| Crystal | System | Theory | Remark | Result |
|---|---|---|---|---|
| amorphous SiO2 with a surface OH density of 4.1 nm⁻² | N atom (in a molecule with no bond to the surface; bonded to 2 H and N; accepting 2 H bonds from O; one of 2 alike) of intact adsorbed N2H4, surface concentration Γ = 0.69 nm⁻² | HSE06 ΔSCF on r2SCAN+rVV10 geometries | its lab check passed, but had no case like this; one small patch, and a learned potential made the glass; the surface is metastable, as it has a lower form | nitrogen 1s ionisation energy referred to the adsorbate-free surface's vacuum level after calibration against a single measured line 407.06 eV |
| pristine Mo(110) | intact adsorbed (2,4-dimethylpentadienyl)(ethylcyclopentadienyl)ruthenium, surface concentration Γ = 0.89 nm⁻² | r2SCAN on r2SCAN+rVV10 geometries | partly dissociated, with a bond stretched by over 18% | WF after adsorption 3.24 eV |
| pristine α-Al2O3(0001) | N atom (in C2H6N; bonded to 2 C, and to Al of the surface) of reacted Ta(NMe2)5 (split into C8H24N4Ta (on Al and O) and C2H6N (on Al)), surface concentration Γ = 0.73 nm⁻² | PBEsol ΔSCF on r2SCAN+rVV10 geometries | not checked against measurements; other products may be lower | core-level N 1s binding-energy shift (relative to N bonded to 2 C and Ta in gaseous Ta(NMe2)5, the mean over its unlike such atoms) -0.80 eV |
| gaseous Ge(O)H2 | name: dihydridooxogermanium | B2GP-PLYP-D3(BJ)//ωB97X-D3(BJ) | not checked against measurements; the ion is at best metastable | IP_ad 9.92 eV |